According to r²SCAN, the bound H–vacancy pair, with the vacancy on the Ta site, in hexagonal Ta$_5$N$_6$ (P6$_3$/mcm) (energetically most favorable Ta site) (remark: not checked against measurements; the real crystal is probably full of vacancies, unlike this ideal one; a site further from the vacancy may bind it more) has a log10 of the vacancies per host atom needed to trap half of the H (100 °C) of -2.8, a log10 of the vacancies per host atom needed to trap half of the H (400 °C) of -2.1 and a log10 of the vacancies per host atom needed to trap half of the H (800 °C) of -1.8.